aqueous cleavage of the Si-N bond of Si(OSi(OH)3)(OH)2-NHSiH3 (a cluster model of nitride with silica on it) by water (helped by NH3), microsolvated by 3 extra waters, 1 mol/L etchant, associative route by ωB97M-V/SMD//B3LYP-D4 (remark: this method missed its lab check; the change with temperature is unreliable; ωB97M-V's Si-N barriers are far below those from measured etch rates) -> Gibbs free energy of activation ΔG‡ at 80 °C for the greatest climb from the reactants or any previously reached minimum 73.6 kJ/mol, decadic logarithm of the Eyring–Polanyi rate per bond in s⁻¹ at 80 °C with etchant at 1 mol dm⁻³ 2.0
Si-B bond cleavage of the [SiH₂(OH)-BH₃]⁻ cluster (model of Si:B) by NH₂O⁻ (aq), direct mechanism with no adduct intermediate, 3 additional explicit waters, etchant concentration 1 mol/L by ωB97M-V/SMD//B3LYP-D4 (remark: this method missed its lab check; the change with temperature is unreliable; continuum solvation is poor at so high a charge) -> Gibbs free energy of activation ΔG‡ at 80 °C for the greatest climb from the reactants or any previously reached minimum 138.2 kJ/mol, decadic logarithm of the Eyring–Polanyi rate per bond in s⁻¹ at 80 °C with etchant at 1 mol dm⁻³ -7.6
the aqueous cleavage of the Si-H bond of SiH2(CH3)-H (a cluster model of hydrogen-rich SiC or SiCO) by water, 3 further explicit waters, in pure water, direct path with no adduct by ωB97M-V/SMD//B3LYP-D4 (remark: this method missed its lab check; the change with temperature is unreliable) -> Gibbs free energy of activation ΔG‡ at 80 °C for the greatest climb from the reactants or any previously reached minimum 147.4 kJ/mol, log10 of the pseudo-first-order Eyring rate constant per bond in s⁻¹ at 80 °C in pure water -8.9, Gibbs free energy of activation ΔG‡ at 160 °C for the greatest climb from the reactants or any previously reached minimum 160.1 kJ/mol, log10 of the pseudo-first-order Eyring rate constant per bond in s⁻¹ at 160 °C in pure water -6.4
the aqueous cleavage of the Si-O bond of Si(CH3)2(OH)-OSi(OH)3 (a cluster model of a low-k organosilicate) by H3PO4 with H3O⁺, 3 further explicit waters, etchant at 1 mol/L, its parts already together, associative path by ωB97M-V/SMD//B3LYP-D4 (remark: this method missed its lab check; the change with temperature is unreliable) -> Gibbs free energy of activation ΔG‡ at 80 °C for the greatest climb from the reactants or any previously reached minimum 109.3 kJ/mol, common logarithm of the transition-state theory (TST) rate per bond per second with 1 molar pre-associated etchant at 80 °C -3.3, Gibbs free energy of activation ΔG‡ at 160 °C for the greatest climb from the reactants or any previously reached minimum 126.4 kJ/mol, common logarithm of the transition-state theory (TST) rate per bond per second with 1 molar pre-associated etchant at 160 °C -2.3
rupture of the Si-N bond of Si(OH)₃-N(SiH₃)₂ (cluster model of silicon nitride) by CH3COOH in aqueous solution, microsolvated by 3 extra waters, 1 mol/L etchant, associative route by ωB97M-V/SMD//B3LYP-D4 (remark: this method missed its lab check; the change with temperature is unreliable; ωB97M-V's Si-N barriers are far below those from measured etch rates) -> Gibbs free energy of activation ΔG‡ at 80 °C for the greatest climb from the reactants or any previously reached minimum 91.7 kJ/mol, decadic logarithm of the Eyring–Polanyi rate per bond in s⁻¹ at 80 °C with etchant at 1 mol dm⁻³ -0.7
the aqueous cleavage of the Si-C bond of SiF3-CH2SiH3 (a cluster model of SiC or SiCO) by H3PO4, 3 further explicit waters, etchant at 1 mol/L, associative path by ωB97M-V/SMD//B3LYP-D4 (remark: this method missed its lab check; the change with temperature is unreliable) -> Gibbs free energy of activation ΔG‡ at 80 °C for the greatest climb from the reactants or any previously reached minimum 161.5 kJ/mol, decadic logarithm of the Eyring–Polanyi rate per bond in s⁻¹ at 80 °C with etchant at 1 mol dm⁻³ -11.0, Gibbs free energy of activation ΔG‡ at 160 °C for the greatest climb from the reactants or any previously reached minimum 178.8 kJ/mol, decadic logarithm of the Eyring–Polanyi rate per bond in s⁻¹ at 160 °C with etchant at 1 mol dm⁻³ -8.6
Hf–N bond cleavage in HfF₃-NHHf(OH)₃ (a cluster model of an oxidized hafnium nitride surface) by HF₂⁻ in aqueous solution, 3 additional explicit water molecules, 1 M etchant, pathway in which the metal first binds the incoming group by ωB97M-V/SMD//B3LYP-D4 (remark: this method missed its lab check; the change with temperature is unreliable; the metal has fewer neighbors than in many solids, so may react far more easily than its film; the metal may hold too few waters; ωB97M-V's barriers on metals are below measured ones; forms with a further bridge, which can be much lower, were left out) -> Gibbs free energy of activation ΔG‡ at 80 °C for the greatest climb from the reactants or any previously reached minimum 66.2 kJ/mol, decadic logarithm of the Eyring–Polanyi rate per bond in s⁻¹ at 80 °C with etchant at 1 mol dm⁻³ 3.1
Si-O bond scission in Si(CH₃)(OH)₂-OSi(OH)₃ (low-k SiCOH cluster model) by aqueous HF₂⁻ in the presence of NH₄⁺, reactants plus 3 explicit H2O, preformed etchant complex conc. 1 M, associative mechanism by ωB97M-V/SMD//B3LYP-D4 (remark: this method missed its lab check; the change with temperature is unreliable) -> Gibbs free energy of activation ΔG‡ at 80 °C for the greatest climb from the reactants or any previously reached minimum 68.9 kJ/mol, common logarithm of the transition-state theory (TST) rate per bond per second with 1 molar pre-associated etchant at 80 °C 2.7
cleavage of the Ge–Ge bond in the Ge cluster model GeH₂(GeH₃)-GeH₃ by aqueous OH⁻, direct mechanism with no adduct intermediate, 6 additional explicit waters, etchant concentration 1 mol/L by ωB97M-V/SMD//B3LYP-D4 (remark: this method missed its lab check; the change with temperature is unreliable; ωB97M-V's barriers for Ge and SiGe are far above those from measured etch rates) -> Gibbs free energy of activation ΔG‡ at 80 °C for the greatest climb from the reactants or any previously reached minimum 118.5 kJ/mol, decadic logarithm of the Eyring–Polanyi rate per bond in s⁻¹ at 80 °C with etchant at 1 mol dm⁻³ -4.7
wet-etch step in which HBr in water breaks the Al-As bond of the AlAs cluster model Al(OH)₂(H₂O)-AsH₂, 3 additional explicit water molecules, 1 M preassociated etchant, direct pathway without adduct formation by ωB97M-V/SMD//B3LYP-D4 (remark: this method missed its lab check; the change with temperature is unreliable; the metal has fewer neighbors than in many solids, so may react far more easily than its film; the metal may hold too few waters; ωB97M-V's barriers on metals are below measured ones) -> Gibbs free energy of activation ΔG‡ at 80 °C for the greatest climb from the reactants or any previously reached minimum 52.9 kJ/mol, common logarithm of the transition-state theory (TST) rate per bond per second with 1 molar pre-associated etchant at 80 °C 5.0
F⁻(aq) with NH₄⁺(aq) cleaving the Si-Si bond of SiHF-Si on an edge of a ten-atom silicon cluster capped with H modelling a (100) surface, reactants plus 3 explicit H2O, preformed etchant complex conc. 1 M, associative mechanism by ωB97M-V/SMD//B3LYP-D4 (remark: this method missed its lab check; the change with temperature is unreliable; B3LYP-D4 and ωB97M-V disagree, so the saddle may be misplaced) -> Gibbs free energy of activation ΔG‡ at 80 °C for the greatest climb from the reactants or any previously reached minimum 64.5 kJ/mol, common logarithm of the transition-state theory (TST) rate per bond per second with 1 molar pre-associated etchant at 80 °C 3.3
Si(OSiH₃)F₂-OSiH₃ + NH₂OH(aq) (Si–O cleavage, attack via the etchant's O, SiO₂ cluster model), microsolvated by 3 extra waters, 1 mol/L etchant, associative route by ωB97M-V/SMD//B3LYP-D4 (remark: this method missed its lab check; the change with temperature is unreliable) -> Gibbs free energy of activation ΔG‡ at 80 °C for the greatest climb from the reactants or any previously reached minimum 63.3 kJ/mol